Simulation summary

crystal & symmetry & theory & result \\
\hline
monoclinic GeOSe & P2₁/c, monoclinic & r2SCAN+rVV10 & average volume of germanium atoms by Bader partitioning 11.7 Å³; average volume of oxygen atoms by Bader partitioning 17.3 Å³; average volume of selenium atoms by Bader partitioning 36.2 Å³ \\
trigonal MnSnTeO₆ & P-31c, trigonal & r2SCAN+U & average volume of manganese atoms by Bader partitioning 10.7 Å³; average volume of tin atoms by Bader partitioning 10.0 Å³; average volume of tellurium atoms by Bader partitioning 8.5 Å³; average volume of oxygen atoms by Bader partitioning 13.5 Å³ \\